- an O vacancy near the interface of amorphous SiO2 on amorphous InGaZnO4 (model 2), 4.4 Å into the amorphous InGaZnO4 from interface 2, at a site bonded to 1 Ga + 1 In + 1 Zn: r2SCAN (remark: one site in one model; one charge is only metastable; the defect moves or rebonds away from this site; a nearby site is lower; a lower state of another sort isn't counted; not converged with the cell's size; a lower structure may be missing; the same calculation in HSE06 missed its lab check) thermodynamic charge-state transition energy (+2/+1) measured from the valence band top of amorphous InGaZnO4 2.95 eV
- an O vacancy near the interface of amorphous Al2O3 on amorphous InGaZnO4, 1.5 Å into the amorphous InGaZnO4 from interface 1: HSE06 (remark: one site in one model; a metastable level; the glass itself may hold the carrier; the carrier is trapped on other atoms nearby; this method missed its lab check) thermodynamic charge-state transition energy (+1/0) measured from the valence band top of amorphous InGaZnO4 2.54 eV
- an O vacancy with added 2 H near the interface of amorphous HfO2 on amorphous InGaZnO4, 6.3 Å into the amorphous InGaZnO4 from interface 1: HSE06 (remark: one site in one model; one charge is only metastable; the passivant doesn't stay bonded at the defect; a nearby site is lower; a lower state of another sort isn't counted; includes a wider rearrangement of the stack; this method missed its lab check) thermodynamic charge-state transition energy (+4/+3) measured from the valence band top of amorphous InGaZnO4 3.69 eV